DFT results

ZnSnTeO$_{6}$ [P-31c] | r2SCAN meta-GGA | nearest neighbours (Te–O): 1.94 Å | nearest neighbours (Sn–O): 2.06 Å | nearest neighbours (Zn–O): 2.17 Å
La$_{6}$SnP$_{2}$Se$_{3}$ [C2/m] | r2SCAN+rVV10 | mean Bader basin volume (La): 23.4 Å³ | mean Bader basin volume (Sn): 40.6 Å³ | mean Bader basin volume (P): 33.4 Å³ | mean Bader basin volume (Se): 34.4 Å³
C$_{8}$H$_{10}$ [P2$_{1}$/c] | r2SCAN+rVV10 | gap slope with pressure: -164 meV/GPa | theoretical gap slope with log volume: 1.59 eV | theoretical least direct gap slope with log volume: 1.62 eV | hydrostatic bulk modulus: 9.7 GPa
LaAgAl$_{3}$ [I-4m2] | r2SCAN meta-GGA | mean interband ε2 from 800 to 2500 nm: 26